Simulation summary

compound	space group	case	functional	E<sub>exf</sub> (HSE06+MBD-FI) [meV/Å^2]
Al<sub>2</sub>CS	P-3m1	scheme: MBD-FI, parts: layers	HSE06+MBD-FI (on r2SCAN+rVV10's structures)	12.3